At the r2SCAN+rVV10 level, trigonal tungsten trioxide (P31c) shows a calculated bandgap energy of 2.77 eV. As measured, WO3 (P21/c) has a band gap of 2.75 eV (crystalline).
According to HSE, triclinic Mn₂GeWO₆ (P1̄) has a calculated bandgap energy of 1.51 eV.